RhPtNiAl$_3$ in #99, neutral vacant Ni site, 24-atom cell, from the pure elements by r²SCAN (remark: doubtful) -> formation energy 1.12 eV
K$_4$PdAs$_2$ in #166 by r²SCAN -> lattice constant a 5.602 Å, lattice constant c 27.75 Å, density 2.727 g/cm³, mean distance to the nearest neighbour 2.957 Å, shortest distance between two atoms 2.346 Å
SiP$_2$O$_7$ in #14 by HSE -> lattice constant a 4.305 Å, lattice constant b 7.160 Å, lattice constant c 6.299 Å
YRuSi in #129, substitutional Ti impurity at the Ru site, 1 in 8 by r²SCAN -> substitution energy 1.29 eV
TiMoCu in #129 by EAM (force field) -> elastic constant C44 82.59 GPa, Poisson's ratio (Hill average) 0.294, longitudinal speed of sound in a polycrystal 5.512 km/s, transverse speed of sound in a polycrystal 2.975 km/s, elastic Debye temperature 399.4 K
stage-2 LiC$_{12}$, free-standing 2D crystal, 3 layers by rev-vdW-DF2 (remark: doubtful) -> work function 3.55 eV
LaRh$_2$CoB in #123 by PBEsol+DMFT -> largest lasting moment of a d shell in the paramagnet 0.780 μB, largest instantaneous moment of a d shell 1.515 μB
PbSn$_3$S$_4$ in #6 by rev-vdW-DF2 -> volume 24.7 Å³ per atom